| crystal | system | functional | result |
|---|---|---|---|
| gaseous Y(SiH3)Cl2 | - | PBE0-D3(BJ) | d_Y-Si (central atom-ligand bond) 2.892 angstrom; d_Y-Cl (central atom-ligand bond) 2.427 angstrom; IAO atomic charge at the Y center 1.28 e; QTAIM charge on the central Y 2.05 e |
| gaseous Y(SiH3)3⁻ | doublet, anion of: tris(silyl)yttrium | ωB97X-D3(BJ) | Y–Si distance (center to ligand) 2.947 angstrom; Si-Y-Si bond angle (min.) 112 °; widest angle at yttrium between two Y–Si bonds 113 ° |